r²SCAN+rVV10 gives a single Mo atom adsorbed on a pseudomorphic Ta single layer on Mo(110) (remark: not checked against measurements; the added element's arrangement is assumed) a lowest hopping diffusion barrier of 0.454 eV.
optB88-vdW//rev-vdW-DF2 predicts that the reaction AlH2(acac)* → AlH2* + acac* on Al-terminated RuAl(100) (acac: acetylacetonate) (remark: the same calculation in rev-vdW-DF2 missed its lab check; an earlier saddle may be higher) has an intrinsic activation energy of the surface step, from the adsorbed reactant of 1.51 eV and a transition-state energy relative to the gas-phase reactant of -1.49 eV.